{"compound": "single Zn adatom on Si(100)-(2×1), with one OH and one H on each dimer, and every OH on the same side of the row", "method": "r2SCAN+rVV10", "remark": "this method missed its lab check on barriers; the adatom is only metastable, as it can react with the surface", "hopping barrier along the easiest diffusion direction [eV]": 0.221}
{"compound": "a single Na adatom on W(110)", "method": "GGA-PBEsol", "remark": "the same calculation in r2SCAN+rVV10 missed its lab check on barriers", "hopping barrier along the easiest diffusion direction [eV]": 0.049}
{"compound": "single iron atom on the (110) face of rhodium", "method": "r2SCAN+rVV10", "remark": "this method missed its lab check on barriers; the slab's magnetism may be an artefact", "hopping barrier along the easiest diffusion direction [eV]": 0.450, "surface migration energy by the hopping mechanism, second easiest direction [eV]": 1.556, "E_a for exchange with a surface atom [eV]": 0.663}
{"compound": "single adatom of Co on Cu(100) with one quarter of its top-layer sites taken by Ga", "method": "RPBE", "remark": "not checked against measurements; the added element's arrangement is assumed", "hopping barrier along the easiest diffusion direction [eV]": 0.624, "E_a for exchange with a surface atom [eV]": 0.423}
{"compound": "Ir adatom on a pseudomorphic monolayer of Cu on Ir(111)", "method": "GGA-PBEsol", "remark": "not checked against measurements; it's partly embedded in the top layer; the added element's arrangement is assumed", "hopping barrier along the easiest diffusion direction [eV]": 0.720, "E_a for exchange with a surface atom [eV]": 0.200}
{"compound": "a single N adatom on bare NiAl(110)", "method": "RPBE", "remark": "the same calculation in r2SCAN+rVV10 missed its lab check on barriers", "hopping barrier along the easiest diffusion direction [eV]": 1.247}
{"compound": "single adatom of Cu on Al(111) with one quarter of its top-layer sites taken by Pd", "method": "r2SCAN+rVV10", "remark": "not checked against measurements; the adatom is metastable, as it's lower once it enters or rearranges the surface; the adatom is partly embedded, or the surface buckles under it; probably depends on the cell's size; the added element's arrangement is assumed", "hopping barrier along the easiest diffusion direction [eV]": 0.485}
{"compound": "Pb/1T-HfS₂ monolayer (single adatom)", "method": "HSE06//r2SCAN+rVV10", "remark": "the same calculation in r2SCAN+rVV10 missed its lab check on barriers; the program warned about an electronic state; may depend on the cell and k-mesh", "hopping barrier along the easiest diffusion direction [eV]": 0.323}
{"compound": "a single Hf adatom on Pt(111)", "method": "GGA-PBEsol", "remark": "the same calculation in r2SCAN+rVV10 missed its lab check on barriers", "hopping barrier along the easiest diffusion direction [eV]": 0.218}
{"compound": "a single Co adatom on monolayer WS2 under 3% of biaxial tension", "method": "GGA-PBEsol", "remark": "the same calculation in r2SCAN+rVV10 missed its lab check on barriers", "hopping barrier along the easiest diffusion direction [eV]": 0.875}
{"compound": "single silver atom on the (100) face of gold", "method": "r2SCAN+rVV10", "remark": "this method missed its lab check on barriers", "hopping barrier along the easiest diffusion direction [eV]": 0.607, "E_a for exchange with a surface atom [eV]": 0.424}